With DD-r2SCAN, we obtain for a rhenium atom occupying an indium lattice site in zinc-blende indium phosphide [F4̄3m] (energetically preferred configuration in each charge state) a relaxation volume (charge 0) of -14.4 Å³, a slope of the formation energy with tensile biaxial strain in the (001) plane (charge 0) of 58 meV/% and a slope of the formation energy with tensile strain under uniaxial stress along [110] (charge 0) of 29 meV/%.
Calculations on the aqueous cleavage of the Si-Si bond of SiF2-Si on an edge of a ten-atom cage cut from silicon and capped with H, as on a (100) face (a cluster model of silicon) by acid hydrolysis with H3O⁺ (3 additional explicit H₂O, etchant at 1 mol L⁻¹, associative reaction path) with LC-ωPBE-D3(BJ)/SMD//B3LYP-D4 (remark: this method missed its lab check; probably too high, as the hydronium must stay beside the bond) yield a Gibbs energy of the reactant complex relative to the separated reactants (25 °C) of 39.0 kJ/mol, a Gibbs energy of the first intermediate relative to the separated reactants (adduct, 25 °C) of 67.3 kJ/mol, a Gibbs energy of the second intermediate relative to the separated reactants (adduct, 25 °C) of 85.0 kJ/mol, a Gibbs energy of the third intermediate relative to the separated reactants (with the bond broken and a new group on the center, 25 °C) of 136.2 kJ/mol and a Gibbs energy of the product complex relative to the separated reactants (25 °C) of -36.9 kJ/mol.
With r2SCAN, we obtain for O_i in a-InGaZnO₄ (at a site where it rests at charge 0 as a peroxide ion, with O bonded to Ga at 2.05 Å, and O bonded to In at 2.15 Å, In at 2.21 Å, In at 2.65 Å) (remark: a learned potential made the glass; not checked against measurements, and a related check on crystals missed; a single hole may be bound too weakly; one site in one model; includes a lasting rearrangement of the glass) a transition level below conduction band (-1/-2) of 0.68 eV and a transition level above valence band (-1/-2) of 0.70 eV.
Calculations on a zinc atom occupying an aluminum lattice site in wurtzite aluminum nitride (charge 0, spin 1/2, about C3v symmetry, nucleus: Al with 4 N at 1.89 to 1.90 Å, 4.91 Å from the atom with the most spin, mean of 3 alike) with PBEsol on HSE06 geometries yield a quadrupole coupling eQVzz/h of ²⁷Al of 1.27 MHz and a net spin on the atom (in its Voronoi cell) of 0.004 electrons.
With RPBE//rev-vdW-DF2, we obtain for the reaction CH3CH2CH2CH2* → CH3CH2CH2CH* + H* on Ir(100) an activation barrier from the adsorbed reactant of 0.12 eV.
With binary-encounter-Bethe (BEB) theory on G0W0 levels//ωB97X-D3(BJ), we obtain for gaseous HfCl2(NH2) (name: amidodichlorohafnium) (remark: not checked against measurements) an electron-impact ionization rate coefficient (Maxwellian electrons, kT = 2 eV) of 6.9e-16 m³/s, an electron-impact ionization rate coefficient (Maxwellian electrons, kT = 3 eV) of 4.4e-15 m³/s, an electron-impact ionization rate coefficient (Maxwellian electrons, kT = 5 eV) of 2.4e-14 m³/s and an electron-impact ionization rate coefficient (Maxwellian electrons, kT = 10 eV) of 1.1e-13 m³/s.
Calculations on a chromium atom occupying a titanium lattice site in rutile titanium dioxide [P4₂/mnm] (charge 0, spin 1, about C2 symmetry, nucleus: O with 2 Ti at 1.90 to 2.01 Å and 1 Cr at 1.93 Å, 1.93 Å from the atom with the most spin, mean of 2 alike) with r2SCAN on HSE06 geometries (remark: in a test radical the isotropic part was over 25% off the all-electron value) yield an isotropic ¹⁷O hyperfine coupling a of 0.77 MHz and an axial ¹⁷O hyperfine coupling b (A∥ = a + 2b) of -2.09 MHz.
Calculations on the gas-phase dissociative ionization e⁻ + Fe(CO)3(thf) → Fe(CO)3⁺ + THF + 2 e⁻ (thf: tetrahydrofuran) with ωB97M-V//ωB97X-D3(BJ) (remark: not checked against measurements; far from the other functionals) yield a thermochemical threshold energy at 0 K of 7.63 eV.
Calculations on a manganese atom occupying a magnesium lattice site in B1 magnesium oxide (charge +1, spin 2, about D4h symmetry, nucleus: Mn with 6 O at 1.98 to 2.17 Å, part of the defect and with the most spin) with DD-PBE0 on HSE06 geometries (remark: not checked against measurements) yield a quadrupole coupling eQVzz/h of ⁵⁵Mn of -61.5 MHz.
With r2SCAN on r2SCAN+rVV10 geometries, we obtain for free-standing wz-GaN(101̄0) (bulk space group P6_3mc, thickness of 6 cation layers) (2x1 cell, bare film, Al-doped at 1 Ga sites, cell area 33 Å², dopants at the surface cation sites) (remark: the same calculation in r2SCAN+rVV10 missed its lab check) a segregation energy from the film's middle (negative if favorable) of -0.091 eV per Al.
Calculations on a carbon atom occupying an oxygen lattice site paired with a nitrogen atom occupying an oxygen lattice site in α-alumina (charge +1, C1 symmetry, atom: the defect's C, with 1 N, 3 Al and 1 O as neighbours) with r2SCAN (remark: the ground state's spin is unsure) yield a single-atom (Einstein) wavenumber (stiffest axis, with all other atoms held) of 963 cm-1, a single-atom (Einstein) wavenumber (middle axis, with all other atoms held) of 651 cm-1 and a single-atom (Einstein) wavenumber (softest axis, with all other atoms held) of 526 cm-1.
Calculations on AB-type thermal ALD of TiSi (A = Ti(C₆H₆)₂, B = SiH₃N(CH₃)₂) on Si-terminated TiSi(210) (lattice constants b < c < a) (doses: 10 Pa for 2 s then 100 Pa for 10 s, with 5 s purges) with a mean-field microkinetic model on optB88-vdW//rev-vdW-DF2 (worse than guessing on published processes) (remark: this model missed its lab check; the model has no sink for the precursor's carbon, so any that stays limits growth; no growth of TiSi, with solid C favoured; that may be false, as this functional puts deposition too far uphill) yield a net Si growth per cycle (400 °C) of 0.00 atoms/nm² and a net Ti growth per cycle (400 °C) of 0.00 atoms/nm².
Calculations on the reaction CH2NH* → CH2* + NH* on Co/Si-terminated CoSi2(110) with optB88-vdW//rev-vdW-DF2 (remark: not checked against measurements) yield a reaction energy (each species adsorbed separately) of -0.74 eV.
Calculations on the gas-phase ligand-exchange reaction Rh(acac)(1,5-cod) + SiCl₄ → Rh(1,5-cod)Cl + SiCl₃OC(CH₃)(CHC(CH₃)(O)) (acac: acetylacetonate, cod: 1,5-cyclooctadiene) with transition-state theory with Eckart tunneling on ωB97M-V//ωB97X-D3(BJ) (remark: not checked against measurements) yield a log10 of the reaction probability per collision (100 °C, high-pressure limit) of -11.5, a log10 of the reaction probability per collision (200 °C, high-pressure limit) of -10.4, a log10 of the reaction probability per collision (300 °C, high-pressure limit) of -9.7 and a log10 of the reaction probability per collision (400 °C, high-pressure limit) of -9.2.
With r2SCAN, we obtain for RuSi (ruthenium monosilicide) [Pm3̄m] (under [110] uniaxial compressive stress) (remark: not checked against measurements; run without spin, though a magnetic state lies lower at the highest stress; in r2SCAN an instability sets in before the peak) an ideal compressive strength (first peak of the true stress) of 42.5 GPa, an engineering compressive strain at the peak stress of 12.9 % and a ratio of the ideal strength to the Young's modulus of 0.176.
Calculations on a single Mg adatom at a close-packed step of Pt(100) with transition-state theory on r2SCAN+rVV10 (remark: this method missed its lab check on barriers; the program warned about an electronic state) yield a rate per path of hopping along the step's foot (25 °C) of 79000 s⁻¹, a rate per path of hopping along the step's foot (100 °C) of 3e+06 s⁻¹, a rate per path of hopping along the step's foot (250 °C) of 1.9e+08 s⁻¹ and a rate per path of hopping along the step's foot (400 °C) of 1.9e+09 s⁻¹.
Calculations on an O atom (bonded to 2 Ga and 1 Zn; 2.97 Å from the defect) at an O vacancy holding one H (charge -1; as H on metal; the missing O was bonded to 3 Ga; nearest metals Ga at 1.2 Å, Ga at 1.8 Å, Ga at 2.8 Å, Ga at 2.9 Å and Zn at 3.5 Å) in a-GaZnO (Ga:Zn = 2:1) with r2SCAN (remark: not checked against measurements; a learned potential made the glass; metals trap two of the electrons; without the cell's charged background, about 0.2 eV higher per unit of positive charge; with the core hole its sign may differ) yield an initial-state O 1s binding-energy shift (relative to its element's mean in the defect-free film) of -0.30 eV and an initial-state O 1s binding-energy shift (relative to the same atom without the defect) of -0.13 eV.
With transition-state theory on r2SCAN+rVV10 with PBEsol's prefactor, we obtain for a single Rh adatom at a close-packed step of Nb(110) (remark: this method missed its lab check on barriers; the program warned about an electronic state; the slab's magnetism may be an artefact) a rate per path of hopping on the terrace (25 °C) of 20000 s⁻¹, a rate per path of hopping on the terrace (100 °C) of 780000 s⁻¹, a rate per path of hopping on the terrace (250 °C) of 5e+07 s⁻¹ and a rate per path of hopping on the terrace (400 °C) of 5e+08 s⁻¹.
Calculations on Zr adatom on free-standing 1H-WS₂ monolayer with a WS_6 vacancy, one W removed with all six nearest S with rev-vdW-DF2 on r2SCAN+rVV10 geometries (remark: not checked against measurements; the empty opening is metastable; leaving the opening costs more) yield a barrier to pass through the sheet from where it lands of 0.23 eV.
Calculations on the band of the torsion of OH bonded to Si (one mode per cell) at the reacting site before the step O-H* + O-Ru(EtCp)* → (O)2Ru* + EtCpH (earlier: Ru(EtCp)(dmpd) binds at O-H and loses dmpd as Hdmpd; dmpd = 2,4-dimethylpentadienyl) on amorphous SiO₂ with 4.1 OH/nm² (A_cell = 1.5 nm²) with rev-vdW-DF2 (remark: such values missed their lab check in r2SCAN+rVV10; one small patch, and a learned potential made the glass) yield a harmonic wavenumber of 928 cm-1.
Calculations on an unsupported 6-cation-layer HfO₂ (100) slab cleaved from the cubic Fm-3m phase (H₂O adsorbed on both faces, 2 per 25 Å² on each) with HSE06 on r2SCAN+rVV10 geometries (remark: not checked against measurements; the lowest empty level may be a vacuum state; the film left that phase as it relaxed, and what it became depends on the search; sensitive to the arrangement of H; the k-mesh can miss a band edge) yield an electron affinity (face with the higher vacuum level) of 1.84 eV, an electron affinity (face with the lower vacuum level) of 0.57 eV and a calculated band gap (counting any surface states) of 5.54 eV.
Calculations on one impact of a neutral 25 eV H atom on single-layer WSe₂ nanosheet (perpendicular impact 0.1 Å from the topmost W atom, incidence line passing top-layer Se atoms at 1.84 Å and 1.87 Å, substrate T = 0 K, depth referenced to the highest host atom, negative values above it) with r2SCAN molecular dynamics (remark: one trajectory, not a mean) yield a kinetic energy of the projectile (at 5.4 fs) of 0.47 eV, a kinetic energy of the projectile (at 6.5 fs) of 21.02 eV, a kinetic energy of the projectile (at 7.4 fs) of 23.91 eV, a kinetic energy of the projectile (at 8.3 fs) of 24.23 eV, a kinetic energy of the projectile (at 10.2 fs) of 24.57 eV and a kinetic energy of the projectile (at 11.1 fs) of 24.53 eV.
Calculations on the Si-H bond of Si(SiH₃)F₂-H, a cluster model of Si, cleaved in water by F⁻ with NH₄⁺ (3 additional explicit water molecules, 1 M preassociated etchant, associative pathway) with LC-ωPBE-D3(BJ)/SMD//B3LYP-D4 (remark: this method missed its lab check; the change with temperature is unreliable) yield a log10 of the Eyring rate per bond in s⁻¹ (80 °C, 1 mol/L of preassociated etchant) of -0.6.
With r2SCAN, we obtain for vacancy-assisted vanadium migration in TiSi₂ (titanium disilicide) [Cmcm] (on the Ti site, paired with a V_Ti, axes a < c < b) a Bader charge of V (at the transition state) of 0.90 e, a magnetic moment of V (at the transition state) of 0 μB, a relaxation volume (at the transition state) of 0.2 Å³, a shortest V-Si distance (at the transition state) of 2.52 Å and a shortest V-Ti distance (at the transition state) of 3.07 Å.
Calculations on a (001)-stacked superlattice of perovskite-structured SrTiO₃ and CaTiO₃ (alternating 1 and 3 cation layers, stress-free, SG Pmc2₁ (No. 26), pseudocubic a ≤ b) with PBEsol on r2SCAN+rVV10 geometries (remark: not checked against measurements) yield a mean Born effective charge of Ti along a of 6.87 e, a mean Born effective charge of Ti along b of 6.87 e, a mean Born effective charge of Ti along c of 6.99 e, a mean Born effective charge of O along a of -3.12 e, a mean Born effective charge of O along b of -3.12 e and a mean Born effective charge of O along c of -3.15 e.
With r2SCAN+rVV10, we obtain for a shorted capacitor of wurtzite Al0.67Sc0.33N (0001) on Pt(111) and under W(110) (8 cation planes thick, ordered alloy with zigzag chains of the rarer cation, fcc Pt and bcc W strained to fit the film, abrupt single-domain model) (remark: not checked against measurements) a lower principal strain of the bottom electrode to fit the film (positive if tensile) of 1.3 %, a higher principal strain of the bottom electrode to fit the film (positive if tensile) of 1.8 %, a lower principal strain of the top electrode to fit the film (positive if tensile) of -4.7 % and a higher principal strain of the top electrode to fit the film (positive if tensile) of 3.2 %.
With PBEsol on r2SCAN geometries, we obtain for an additional rhenium atom in the amorphous W₅₀Si₂₀N₃₀ matrix (geometry-optimized from the largest cavities, site average) (remark: the same calculation in r2SCAN missed its lab check; a learned potential made the glass; an estimate, as the glass settled further at some sites; a lower path may be missing; single hops understate the barrier to diffusion) a solution energy at the easiest hop's saddle (against bulk Re) of 2.29 eV.
Calculations on gaseous ZrCpMe (name: (cyclopentadienyl)(methyl)zirconium) with G0W0@ωB97X-D3(BJ)//ωB97X-D3(BJ) (remark: not checked against measurements) yield a binding energy of occupied level 1 (counted from the highest, with levels of like energy grouped) of 6.0 eV, a binding energy of occupied level 2 (counted from the highest, with levels of like energy grouped) of 6.4 eV, a binding energy of occupied level 3 (counted from the highest, with levels of like energy grouped) of 8.7 eV, a binding energy of occupied level 4 (counted from the highest, with levels of like energy grouped) of 9.2 eV, a binding energy of occupied level 5 (counted from the highest, with levels of like energy grouped) of 9.4 eV and a binding energy of occupied level 6 (counted from the highest, with levels of like energy grouped) of 12.8 eV.
With harmonic transition-state theory on RPBE//rev-vdW-DF2, we obtain for the dissociation of adsorbed SiH₃Cl into adsorbed SiH₃ and Cl on I-covered, Si-terminated tetragonal MoSi₂(112) (5.6 I nm⁻²) (lateral cell area: 1.24 nm²) (remark: the surface itself rearranges; the barrier may be too high, as the path starts above the reactants' lowest state; the layer rearranges into a higher form than its reference, and a lower one may exist; the search may have missed a lower arrangement of the layer) a log10 of the forward rate constant in s⁻¹ (200 °C) of -16.5, a log10 of the forward rate constant in s⁻¹ (300 °C) of -11.7, a log10 of the forward rate constant in s⁻¹ (400 °C) of -8.3 and a log10 of the backward rate constant in s⁻¹ (300 °C, per site at unit coverages) of 3.5.
Calculations on a boron atom occupying a gallium lattice site paired with a lithium atom occupying a gallium lattice site in wurtzite gallium nitride [P6₃mc] (total magnetic moment 0 μB for q = 0 and 1 μB for q = -1) with DD-r2SCAN (remark: the same atoms are lower as another defect) yield a transition level above valence band (0/-1) of 0.71 eV and a transition level below conduction band (0/-1) of 2.98 eV.
With HISS, we obtain for C on Hf's site near the interface of monoclinic HfO2(001) on amorphous SiO2 (depth 0.4 Å into m-HfO₂ measured from interface 2, 7 O neighbours) (remark: one site in one model; includes a wider rearrangement of the stack; its depth differs with its charge; the same calculation in HSE06 missed its lab check) an effective correlation energy U (charge -1) of -1.89 eV.
With r2SCAN, we obtain for a Zn atom (bonded to 4 O; 2.39 Å from the defect) at interstitial H (charge +1; as a hydroxyl; nearest metals Zn at 2.4 Å, Zn at 2.4 Å, Zn at 2.5 Å, Zn at 2.8 Å and Zn at 2.8 Å) in amorphous In-Zn oxide (In:Zn = 1:5) (remark: not checked against measurements; a learned potential made the glass; without the cell's charged background, about 0.2 eV higher per unit of positive charge; with the core hole its sign may differ) an initial-state Zn 1s binding-energy shift (relative to its element's mean in the defect-free film) of 0.56 eV and an initial-state Zn 1s binding-energy shift (relative to the same atom without the defect) of 0.61 eV.